Computed values

NH3 adsorbed on low-cristobalite SiO2(101) with a surface Si–CH3 density of 4.9 nm⁻² (coverage 0.61 per nm², intact) was studied in r2SCAN+rVV10, where its shortest nonbonded distance from H of the adsorbed species to O of the substrate surface equals 2.40 angstrom and its largest Δd(N-H) on adsorption equals 0.003 angstrom.